adsorbed HCl on Ru(0001) with preadsorbed Cl at 5.9 atoms/nm², 1.02 nm² cell
functional: rev-vdW-DF2
d_min(Cl–Ru), adsorbate Cl to surface Ru: 2.52 Å
adsorbate Cl–H bond length: 1.33 Å